| formula | symmetry | case | functional | remark | top optical phonon [cm⁻¹] |
|---|---|---|---|---|---|
| TlNO3 | #160 | - | SevenNet-0 (machine-learned potential) | without LO-TO splitting | 1279 |
| BaCaIr2Ge6 | #38 | - | GGA-PBEsol | without LO-TO splitting | 254 |
| CsRbPb2Cl6 | #31 | keeping the CsRbPb2Br6 lattice | GGA-PBEsol | without LO-TO splitting | 204 |
| PbZnTe2 | #115 | - | MACE-MPA-0 (machine-learned potential) | without LO-TO splitting | 160 |